{"formula": "Si(100)-(2×1), with one Cl on each dimer atom", "case": "etch step (*Si)2(*SiCl)SiCl + CF3(g) → (*Si)2SiCl(CF3) + *SiCl• (CF3• breaking the Si-Si dimer bond), 1.18 nm² cell", "xc": "r2SCAN+rVV10", "remark": "its k-points omit Γ, so the gap may be too wide", "computed gap of the thin slab with its surface states (before the step) [eV]": 1.51, "computed gap of the thin slab with its surface states (at the transition state) [eV]": 0.90, "computed gap of the thin slab with its surface states (with the products adsorbed) [eV]": 1.07}
{"formula": "amorphous Si3N4 functionalized with NH2 (4.3/nm²) and NH (4.3/nm²)", "case": "etch step (*N)SiF3 + HF(g) → *NH + SiF4(g) (HF breaking the last Si-N back bond; once the site has reacted with 2 HF), reaction site: Si, initial bonds to F: 1.58, 1.58 and 1.58 Å, to N: 1.67 Å, bond broken: 1.67 Å, cell area: 1.16 nm²", "xc": "HSE06-D3(BJ)//r2SCAN+rVV10", "remark": "one patch of a glass that a learned potential made; one site of one small amorphous model; the surface is metastable, as it has a lower form", "computed gap of the thin slab with its surface states (before the step) [eV]": 4.66, "highest occupied level of the slab (before the step, relative to vacuum) [eV]": -5.77, "lowest unoccupied level of the slab (before the step, relative to vacuum) [eV]": -1.10}
{"formula": "α-cristobalite SiO2(101) surface with 4.9 single silanol groups/nm²", "case": "reaction Y-O-H* + LaCp3 → Y-O-La(C5H5)2* + CpH (next cycle's ligand exchange; following O-H* + YCp3 → O-Y(C5H5)2* + CpH and then O-Y(C5H5)2* + H2O → O-Y(C5H5)(OH)* + CpH and then O-Y(C5H5)(OH)* + H2O → O-Y(OH)2* + CpH; the grafted Y is bonded to three O and one OH of the surface), 1.63 nm² surface cell", "xc": "HSE06-D3(BJ)//r2SCAN+rVV10", "remark": "a surface group had already gained or lost an atom, unlike in the equation; the starting fragment isn't quite the equation's", "computed gap of the thin slab with its surface states (before the step) [eV]": 6.60, "highest occupied level of the slab (before the step, relative to vacuum) [eV]": -7.75, "lowest unoccupied level of the slab (before the step, relative to vacuum) [eV]": -1.15, "computed gap of the thin slab with its surface states (at the transition state) [eV]": 3.80, "computed gap of the thin slab with its surface states (after the step, with any gaseous product gone) [eV]": 4.23, "highest occupied level of the slab (after the step, with any gaseous product gone, relative to vacuum) [eV]": -5.65}
{"formula": "H/Si0.5Ge0.5(100)-(2×1) at a coverage of one H on each dimer atom", "case": "etch step (*Ge)2(*SiH)Ge• + HF(g) → (*Ge)2(*SiH)GeF + H(g) (the dangling bond taking F from HF), 1.22 nm² supercell", "xc": "HSE06-D3(BJ)//r2SCAN+rVV10", "remark": "its k-points omit Γ, so the gap may be too wide; one random arrangement of the alloy", "computed gap of the thin slab with its surface states (before the step) [eV]": 1.23, "highest occupied level of the slab (before the step, relative to vacuum) [eV]": -5.17, "lowest unoccupied level of the slab (before the step, relative to vacuum) [eV]": -3.94, "computed gap of the thin slab with its surface states (after the step, with any gaseous product gone) [eV]": 2.04, "highest occupied level of the slab (after the step, with any gaseous product gone, relative to vacuum) [eV]": -5.60, "lowest unoccupied level of the slab (after the step, with any gaseous product gone, relative to vacuum) [eV]": -3.56}